Calculated properties

r2SCAN predicts that InGaS3 [#169] has a mean Bader basin volume (In) of 17.4 Å³, a mean Bader basin volume (Ga) of 12.5 Å³ and a mean Bader basin volume (S) of 29.9 Å³.
r²SCAN+rVV10 predicts that K2MgHf2Se6 [#12] has a mean Bader basin volume (K) of 21.7 Å³, a mean Bader basin volume (Mg) of 6.1 Å³, a mean Bader basin volume (Hf) of 13.2 Å³ and a mean Bader basin volume (Se) of 36.4 Å³.
r2SCAN gives RuB4 [#59] a mean Bader basin volume (Ru) of 13.0 Å³ and a mean Bader basin volume (B) of 6.8 Å³.
r2SCAN predicts that IrCuGa [#187] has a mean Bader basin volume (Ir) of 18.1 Å³, a mean Bader basin volume (Cu) of 10.7 Å³ and a mean Bader basin volume (Ga) of 10.9 Å³.